First-principles data

* V_O in amorphous In-Al-Zn-O (In:Al:Zn = 3:1:2 at. ratio), mean over sites, Fermi level at the conduction band minimum, against ½O2: HSE06 (remark: a learned potential made the glass; not checked against measurements; some of its traps are shallow in r2SCAN, and may ionise in a larger cell) E^f (q = 0) 3.58 eV
* CH2(ads) on NiSi2(111) (Si-term., 5.2 CH3/nm² preadsorbed), A = 1.15 nm²: optB88-vdW//rev-vdW-DF2 (remark: the same calculation in rev-vdW-DF2 missed its lab check on clean surfaces) ΔE_form (ref. CH4(g) and H2(g)) 1.12 eV, change in adsorption energy relative to the clean surface (positive = weaker binding) 0.07 eV